r²SCAN run on orthorhombic Sr2Zn3Si in Fmmm finished: shortest Zn–Si distance = 2.46 Å, shortest Sr–Zn distance = 3.33 Å
r²SCAN run on tetragonal BaAu2Si2 in I4/mmm finished: nearest-neighbour Si–Si distance = 2.47 Å, shortest Au–Si distance = 2.64 Å, shortest Ba–Au distance = 3.42 Å
r²SCAN run on orthorhombic Sr6Ag5Ga in Immm finished: shortest Sr–Ga distance = 3.34 Å, shortest Sr–Ag distance = 3.36 Å
r²SCAN+rVV10 run on trigonal KTlTeCl6 in P-31c finished: shortest Te–Cl distance = 2.56 Å, shortest K–Cl distance = 3.11 Å, shortest Tl–Cl distance = 3.15 Å